When the (100) surface plane of NiRuScSi<sub>2</sub> in I-4m2 (9.6-Å-thick slab) is calculated with hybrid DFT (HSE06), the density of states within about 0.2 eV of the Fermi level is 0.305 states/eV per atom. We ran SOGGA on Ni<sub>4</sub>Ta<sub>3</sub> in I4/mmm and found that its density of states within about 0.2 eV of the Fermi level is 0.513 states/eV per atom. We ran vdW-DF on the (110) surface of SrLaAgIn in F-43m (11.0 Å film) and found that its density of states within about 0.2 eV of the Fermi level is 0.754 states/eV per atom. When the (10-10) surface plane of PdSi<sub>2</sub>Y<sub>3</sub>Zn<sub>3</sub> in P-62m (5.9-Å-thick slab) is calculated with HLE17, the density of states within about 0.2 eV of the Fermi level is 0.561 states/eV per atom.